Computed values

Task: estimate the r²SCAN result for TaHfWMo (F-43m).
Answer: enthalpy of formation 0.01 eV atom⁻¹

Q: What does HSE give for CaInAlCl$_{4}$F$_{2}$ (C2)?
A: The enthalpy of formation is -2.31 eV atom⁻¹.